Formula & Symmetry & Case & Functional & Remark & Surface energy γ [J m⁻²] \\
\hline
(11-20) CaAuSb surface & P6_3mc, no. 186 & film 9.3 angstroms in thickness & rVV10 & doubtful: it includes the strain energy of another functional's geometry & 0.83 \\
(11-20) Fe2CoNi3 surface & P-3m1, no. 164 & film 3.7 angstroms in thickness & r2SCAN & - & 2.37 \\
L12 TiIr3 & Pm-3m & (111) surface, 8.9 Å film & PET-MAD-S 1.6 (machine-learned potential) & - & 2.74 \\
Y3IrPd2Al3 & P-62m & (10-10) surface, 12.1 Å film & LDA & doubtful: it includes the strain energy of another functional's geometry & 1.66 \\
Ni3Cu7 & C2/m & (110) surface, 10.2 Å film & PBEsol & - & 2.22 \\
(10-11) Ba2SeH2 surface & P-3m1, no. 164 & film 13.9 angstroms in thickness & LDA & doubtful: it includes the strain energy of another functional's geometry & 0.74 \\
(110) MgLa2Al surface & Fm-3m, no. 225 & film 10.8 angstroms in thickness & r²SCAN+SOC & - & 0.86 \\
(100) CoCu5Al surface & I4mm, no. 107 & film 5.2 angstroms in thickness & r2SCAN & doubtful: the cells may differ in a second way, such as a distortion that only some of them made, so their differences needn't come from the stated change & 1.66 \\
(110) TiCu2Ga surface & Fm-3m, no. 225 & film 6.3 angstroms in thickness & r²SCAN+D3(BJ)-ATM & - & 2.03 \\
Cr3Al4 & I4/mmm & (100) surface, 6.0 Å film & r2SCAN & doubtful: it includes the strain energy of another functional's geometry & 2.13 \\
(010) ordered GaP0.2Sb0.8 surface & Imm2, no. 44 & film 10.6 angstroms in thickness & HSE06 & - & 0.58 \\
(001) Rh6Zn5B surface & Immm, no. 71 & film 18.4 angstroms in thickness & r²SCAN+SOC & - & 1.73 \\
(100) TiNbGe2Si2 surface & C2, no. 5 & film 8.5 angstroms in thickness & r²SCAN+rVV10 & doubtful: it includes the strain energy of another functional's geometry & 1.96 \\
(110) MgHf2Zr surface & P4mm, no. 99 & film 10.9 angstroms in thickness & r2SCAN & - & 1.66 \\
(010) BeHgS2 surface & Pmn2_1, no. 31 & film 15.3 angstroms in thickness & r2SCAN & - & 0.34 \\
ZnWN2 & P63/mmc & (11-20) surface, 7.2 Å film & r²SCAN+SOC & doubtful: it includes the strain energy of another functional's geometry & 2.73 \\